DFT results

BaCaAg2Zn2 [P-3m1] was studied in r2SCAN, where its mean atomic volume equals 25.5 Å³/atom.
monoclinic Na3Ca2WO6 [C2/m, #12] was studied in r2SCAN+U, where its mean atomic volume equals 12.7 Å³/atom.
Cs3Ce2YS6 [C2/m] was studied in r2SCAN+rVV10, where its mean atomic volume equals 30.5 Å³/atom.
Within r2SCAN+rVV10, monoclinic K2AgCu2Cl6 [C2/m, #12] is found to have a mean atomic volume of 25.2 Å³/atom.
Within r2SCAN, orthorhombic Sr2Ir3As4 [Fmmm, #69] is found to have a mean atomic volume of 21.4 Å³/atom.
Within r2SCAN, orthorhombic CeMgN2 [Pnma, #62] is found to have a mean atomic volume of 13.1 Å³/atom.
VNi9Cu2 [P4/mmm] was studied in r2SCAN, where its mean atomic volume equals 10.8 Å³/atom.
orthorhombic CrFe2Pd6 [Fmmm, #69] was studied in r2SCAN, where its mean atomic volume equals 14.3 Å³/atom.
Within r2SCAN, YMgNi [P-62m] is found to have a mean atomic volume of 20.0 Å³/atom.
Within r2SCAN, monoclinic EuYGe2O7 [C2, #5] is found to have a mean atomic volume of 14.4 Å³/atom.
V6Cr5Ru [Immm] was studied in r2SCAN, where its mean atomic volume equals 12.8 Å³/atom.
Within r2SCAN, monoclinic KAg2PSeS3 [Cm, #8] is found to have a mean atomic volume of 23.5 Å³/atom.
Within r2SCAN+rVV10, tetragonal Ag2MgAlTe4 [I-4, #82] is found to have a mean atomic volume of 31.2 Å³/atom.
rhombohedral Fe(SO4)2 [R3, #146] was studied in r2SCAN+U, where its mean atomic volume equals 13.6 Å³/atom.
RbCuTiSeS2 [P21/m] was studied in r2SCAN, where its mean atomic volume equals 23.0 Å³/atom.
monoclinic NaBrF6 [C2/m, #12] was studied in r2SCAN+rVV10, where its mean atomic volume equals 13.8 Å³/atom.
Within r2SCAN, tetragonal MgPt3Zn2 [P4/mmm, #123] is found to have a mean atomic volume of 14.6 Å³/atom.
Within r2SCAN, orthorhombic Hf3ZrNi2 [Cmcm, #63] is found to have a mean atomic volume of 17.9 Å³/atom.
Within r2SCAN, trigonal Y3ZrAl8 [P3m1, #156] is found to have a mean atomic volume of 19.5 Å³/atom.
monoclinic GaCr5S8 [Cm, #8] was studied in r2SCAN, where its mean atomic volume equals 18.3 Å³/atom.
Within r2SCAN, orthorhombic Pd3PtB [Imma, #74] is found to have a mean atomic volume of 13.8 Å³/atom.
Ba2Co2F11 [P32] was studied in r2SCAN+U, where its mean atomic volume equals 15.4 Å³/atom.
Zr3Ti2Al4 [C2/m] was studied in r2SCAN, where its mean atomic volume equals 18.8 Å³/atom.
Within r2SCAN, orthorhombic ZrNbMo14 [Cmmm, #65] is found to have a mean atomic volume of 16.1 Å³/atom.